Calculated properties

transition-state theory on rev-vdW-DF2//r²SCAN+rVV10 gives (cyclopentadienyl)tris(dimethylamido)hafnium adsorbed on a full inhibitor layer of trichloro(propyl)silane (bound by Si(nPr)Cl3 → SiC3H7Cl2* + Cl*; 2.0 per nm²), less one molecule per cell, on pristine Cu(111) (at a gas pressure of 10 Pa, in a 1.48 nm² simulation cell) (remark: not checked against measurements; the inhibitors move aside, over an unknown barrier; with estimated vibrations) a log10 of the equilibrium fractional coverage by the intact molecule, ignoring reactions (250 °C) of -3.6.
transition-state theory on r²SCAN+rVV10 predicts that WCl5 adsorbed on a full inhibitor layer of bis(dimethylamino)dimethylsilane (bound by SiMe2(NMe2)2 → SiC4H12N* + C2H6N*; 1.1 per nm²) on bare TiN(100) (1.78 nm² cell, gas at 10 Pa) (remark: not checked against measurements; with estimated vibrations) has a log10 of the equilibrium fractional coverage by the intact molecule, ignoring reactions (400 °C) of 0.0.
transition-state theory on rev-vdW-DF2//r²SCAN+rVV10 predicts that bis(ethylcyclopentadienyl)ruthenium adsorbed on a full inhibitor layer of 1,2,4-triazole (bound by triazole + NH2* → C2H2N3* + NH3; 3.4 per nm²), less one molecule per cell, on a-Si3N4 slab terminated by NH2 (4.3 nm⁻²) and NH (4.3 nm⁻²) (at a gas pressure of 10 Pa, in a 1.16 nm² simulation cell) (remark: not checked against measurements; one patch of a glass that a learned potential made; the slab has a lower form; with estimated vibrations) has a log10 of the equilibrium fractional coverage by the intact molecule, ignoring reactions (250 °C) of -5.9.
transition-state theory on optB88-vdW//r²SCAN+rVV10 predicts that H2 adsorbed on methylated a-SiO2 (SiOCH model, 2.8 Si-CH3/nm², 1.4 OH/nm²) after the reaction O-H* + MoOF4 → O-MoOF3* + HF (at a gas pressure of 10 Pa, in a 1.45 nm² simulation cell) (remark: not checked against measurements; one patch of a glass that a learned potential made; the reference surface relaxed to a lower form; the slab may have a lower form) has a log10 of the equilibrium fractional coverage by the intact molecule, ignoring reactions (250 °C) of -8.5.
transition-state theory on ωB97M-V//r²SCAN+rVV10 predicts that Mo(CO)6 adsorbed on a full inhibitor layer of 1,3-dimethylimidazol-2-ylidene (bound by IMe → IMe*; 0.9 per nm²) on OH-terminated amorphous Al2O3 (7.2 OH nm⁻²) (at a gas pressure of 10 Pa, in a 1.11 nm² simulation cell) (remark: not checked against measurements; one patch of a glass that a learned potential made; the slab has a lower form; with estimated vibrations) has a log10 of the equilibrium fractional coverage by the intact molecule, ignoring reactions (250 °C) of -4.7.
transition-state theory on r²SCAN+rVV10 gives MoCl5 adsorbed on a full inhibitor layer of bis(dimethylamino)dimethylsilane (bound by SiMe2(NMe2)2 → SiC6H17N2* + ½ H2; 1.9 per nm²) on pristine Ru(0001) (at a gas pressure of 10 Pa, in a 1.57 nm² simulation cell) (remark: not checked against measurements; the adsorbed precursor is ionized, so this holds only at about one per cell; with estimated vibrations) a log10 of the equilibrium fractional coverage by the intact molecule, ignoring reactions (400 °C) of 0.0.
transition-state theory on r²SCAN+rVV10 predicts that butyltrihydroxysilane adsorbed on pristine Mo(110) (at a gas pressure of 10 Pa, in a 1.12 nm² simulation cell) has a log10 of the equilibrium fractional coverage by the intact molecule, ignoring reactions (250 °C) of 0.0.
transition-state theory on rev-vdW-DF2//r²SCAN+rVV10 gives HfCl4 adsorbed on a full inhibitor layer of 1-hexyne (bound by BuCCH → C6H9* + ½ H2; 5.4 per nm²) on pristine W(110) (at a gas pressure of 10 Pa, in a 1.48 nm² simulation cell) (remark: not checked against measurements; with estimated vibrations) a log10 of the equilibrium fractional coverage by the intact molecule, ignoring reactions (250 °C) of -9.9.
transition-state theory on optB88-vdW//r²SCAN+rVV10 predicts that tetrakis(ethylmethylamido)hafnium adsorbed on a full inhibitor layer of trimethoxy(propyl)silane (bound by Si(nPr)(OMe)3 + H* → SiC5H13O2* + CH4O; 2.5 per nm²) on amorphous HfO2 with 6.7 OH per nm² (1.19 nm² cell, gas at 10 Pa) (remark: not checked against measurements; one patch of a glass that a learned potential made; with estimated vibrations) has a log10 of the equilibrium fractional coverage by the intact molecule, ignoring reactions (250 °C) of -7.3.